DFT results

[PET-OMAD-S (machine-learned potential)] SnSTe (space group F-43m, No. 216): volume = 28 A^3/atom
[MACE-MPA-0 (machine-learned potential)] Cu₅Ni₃ (space group Cmmm, No. 65): volume = 12 A^3/atom
[r²SCAN] Ba₂BiI (space group R-3m, No. 166): volume = 47 A^3/atom
[mBEEF] TiCo₄Cu (space group F-43m, No. 216) (remark: doubtful): volume = 12 A^3/atom
[HSE] TeSe2 (space group P41212): volume = 32 A^3/atom
[LDA] Zr3Pt2Si4 (space group C2/m): volume = 16 A^3/atom
[GGA-PBEsol] MgNi₅ (space group P-62m, No. 189): volume = 11 A^3/atom
[PET-OMAD-S (machine-learned potential)] CaZrN₂ (space group R-3m, No. 166): volume = 13 A^3/atom